The band of the scissor of NH2 bonded to Si (mixed with the scissor of NH2 bonded to Hf; 3 modes per cell) at the reacting site before the step N-H* + N-Hf(NH2)3* → (N)2Hf(NH2)2* + NH3 (earlier: HfCl4 binds at N-H and loses Cl as HCl, then NH3 replaces the grafted group's Cl with NH2, releasing HCl (three times)) on β-Si3N4(0001) covered with NH2 (6.0 nm⁻²) and NH (6.0 nm⁻²) (1.5 nm² cell) was studied in r²SCAN+rVV10, where its band composition (share of the assigned motion) equals 69 %.
The (S_N–V_N) defect complex in wurtzite gallium(III) nitride (in its lowest form at each charge) was studied in hybrid DFT (HSE06) (remark: not checked against measurements), where its Ω_rel at q = 0 equals 11.2 Å³, its rate of change of formation energy with (001) in-plane biaxial tensile strain at charge 0 equals -134 meV/%, its rate of change of the formation energy with uniaxial-stress tensile strain along [100], q = 0, lowest value over orientations equals -92 meV/% and its rate of change of the formation energy with uniaxial-stress tensile strain along [100], q = 0, highest value over orientations equals 48 meV/%.
TaI5 + CH3CH2OH → Ta(CH3CH2O)I4 + HI (gas-phase protonolysis) was studied in PBE0-D3(BJ)//ωB97X-D3(BJ) (remark: the same calculation in ωB97M-V missed its lab check on activation energies), where its H(TS) − H(separated reactants) at 298 K on the singlet (S = 0) surface equals -10.6 kJ mol⁻¹.
Hf_Al in OsAl in Pm-3m was studied in RPBE on r²SCAN geometries (remark: not checked against measurements), where its Hf impurity formation energy, referenced to bulk Hf and bulk Al equals -0.37 eV.
Within r²SCAN on HSE06 geometries, the (B_C–V_C) defect complex in 3C-silicon carbide (3C polytype, charge 0, spin 1/2, about Cs symmetry, nucleus: C with 4 Si at 1.86 to 1.90 Å, 4.83 Å from the atom with the most spin, mean of 2 alike) (remark: in a test radical the isotropic part was over 25% off the all-electron value) is found to have an isotropic HFCC for ¹³C of 23.3 MHz and an axial component b of the carbon-13 hyperfine tensor (A∥ = a + 2b) of 3.47 MHz.
the aqueous cleavage of the Al-O bond of [AlF2(H2O)3-OH2]⁺ by water (3 further explicit waters, in pure water, water exchange) was studied in PBE0-D3(BJ)/SMD//B3LYP-D4 (remark: this method missed its lab check; ωB97M-V's barriers on metals are below measured ones), where its free energy of activation ΔG_act (25 °C, max. rise from reactants or any prior minimum) equals 36.0 kJ mol⁻¹ and its log10(k_Eyring/s⁻¹) per bond at 25 °C in pure water equals 6.5.
Within r²SCAN molecular dynamics, the recoil ejection of In from the surface of initially bare amorphous InGaZnO4, with O replaced by 2 F at 7.7 per nm² (kick along the outward normal to the In atom, which has 2 In-O and 4 In-F bonds to the surface and lies 1.78 Å below the highest atom, 1.16 nm² cell at 0 K, one trajectory after a recoil of 8.822 eV) (remark: may be off, as the trajectory didn't conserve energy well; a learned potential made the glass) is found to have a net potential-energy increase ΔEp after 14.87 fs of 1.18 eV, a net potential-energy increase ΔEp after 31.3 fs of 2.41 eV, a net potential-energy increase ΔEp after 49.3 fs of 4.20 eV, a net potential-energy increase ΔEp after 70.3 fs of 4.65 eV, a net potential-energy increase ΔEp after 106.3 fs of 5.96 eV and a net potential-energy increase ΔEp after 166.31 fs of 6.54 eV.
a substitutional fluorine impurity (F_O) in amorphous In-Ga-Zn-O of composition In:Ga:Zn = 4:2:3 (at an O site originally bonded to Zn at 2.08 Å, In at 2.11 Å, In at 2.18 Å, In at 2.21 Å) was studied in DFT (r2SCAN) (remark: a learned potential made the glass; not checked against measurements; one site in one model), where its Fermi level, counted upwards from the conduction band minimum, at which the ion takes two electrons and parts into a neutral O vacancy and a distant ion (charge +1) equals 0.79 eV.